Simulation summary

When Ba2CaO6U (space group P21/c) is calculated with r²SCAN, the four-phonon contribution to the total scattering rate of heat-carrying phonons at 300 K (BTE, r2SCAN) is 22 %.